DFT results

Task: estimate the LDA result for B2 MgAg.
Answer: average DOS within approximately ±0.2 eV of the Fermi level 0.285 states/eV per atom and ⟨v_F⟩ 12.90 10⁵ m/s

Task: estimate the PBEsol result for B2 ruthenium aluminide [Pm-3m].
Answer: average DOS within approximately ±0.2 eV of the Fermi level 0.773 states/eV per atom and ⟨v_F⟩ 5.696 10⁵ m/s

Task: estimate the PBEsol result for bcc lithium.
Answer: average DOS within approximately ±0.2 eV of the Fermi level 0.474 states/eV per atom and ⟨v_F⟩ 8.413 10⁵ m/s

Task: estimate the PBE result for SrSnNbTiO6 [F-43m] (+1.5% equibiaxial strain in (001), other strain components zero).
Answer: average DOS within approximately ±0.2 eV of the Fermi level 0.283 states/eV per atom, strain energy 6.567 meV per atom and average of the two in-plane principal stresses (tension taken as positive) 5.598 GPa

Q: What does LDA give for ordered TiSi0.5Ge0.5 [Pmmm]?
A: The average DOS within approximately ±0.2 eV of the Fermi level is 0.588 states/eV per atom and the ⟨v_F⟩ is 3.804 10⁵ m/s.

Task: estimate the LDA result for ordered Zr0.5Ti0.5N [P4/mmm].
Answer: average DOS within approximately ±0.2 eV of the Fermi level 0.422 states/eV per atom and ⟨v_F⟩ 7.169 10⁵ m/s

Q: What does PBEsol give for iron vanadate [Cmmm]?
A: The average DOS within approximately ±0.2 eV of the Fermi level is 0.696 states/eV per atom and the DOS spin polarization near E_F is -67.21 %.

Task: estimate the PBEsol result for CuZnPI [Pmm2] (at 1 GPa).
Answer: average DOS within approximately ±0.2 eV of the Fermi level 0.361 states/eV per atom and ⟨v_F⟩ 4.742 10⁵ m/s

Task: estimate the PBE result for HfZrNi2Si4 [Pm] (-0.75% biaxial strain in the (001) plane).
Answer: average DOS within approximately ±0.2 eV of the Fermi level 0.267 states/eV per atom

Task: estimate the PBEsol result for Sn3Ge [C2/m].
Answer: average DOS within approximately ±0.2 eV of the Fermi level 0.450 states/eV per atom

Q: What does PBEsol give for Sr2HfMnO6 [P4/mmm] ((001) biaxial strain, ε = +2.4%) (remark: not the ground state; doubtful)?
A: The average DOS within approximately ±0.2 eV of the Fermi level is 0.208 states/eV per atom, the DOS spin polarization near E_F is 92.55 % and the strain energy is 15.61 meV per atom.

Q: What does PBE give for Fe3Ge [Pm-3m] (remark: doubtful)?
A: The average DOS within approximately ±0.2 eV of the Fermi level is 0.780 states/eV per atom and the DOS spin polarization near E_F is -20.11 %.

Q: What does LDA give for TiTa2NbN4 [R3m] (P = 2 GPa)?
A: The average DOS within approximately ±0.2 eV of the Fermi level is 0.432 states/eV per atom.

Task: estimate the PBE result for MoTi2Si6 [P-3m1] (at 5 GPa).
Answer: average DOS within approximately ±0.2 eV of the Fermi level 0.372 states/eV per atom

Q: What does PW91 give for TaNb2CO2 [Cm] ([010] axis strained uniaxially by +0.5%)?
A: The average DOS within approximately ±0.2 eV of the Fermi level is 0.515 states/eV per atom.

Task: estimate the vdW-DF2 result for half-Heusler NbCoSb [F-43m] ((001) biaxial strain, ε = +2.4%) (remark: doubtful: the average over energy may be far from the value at the Fermi level itself, and can even change the other way).
Answer: average DOS within approximately ±0.2 eV of the Fermi level 1.867 states/eV per atom